First-principles data

## gaseous Zn(dmp)2, name: bis(3-dimethylaminopropyl)zinc
ωB97X-D3(BJ) results
Zn-C distance (center to ligand): 2.007 Å
Zn-N distance (center to ligand): 2.305 Å
C-Zn-C angle: 161 degrees
smallest C-Zn-N angle: 86 degrees
largest C-Zn-N angle: 106 degrees
N-Zn-N angle: 107 degrees

## gas-phase reaction Zn(C2H5)2 + H2O2 → Zn(C2H5)(OOH) + C2H6
ωB97X-D3(BJ) results
Zn-C distance (reacting bond in the first reactant): 1.96 Å
Zn-C Mayer bond order (reacting bond in the first reactant): 0.97
Hirshfeld charge on the Zn in the first reactant: 0.48 e
H-O distance (reacting bond in the second reactant): 0.97 Å
H-O Mayer bond order (reacting bond in the second reactant): 0.98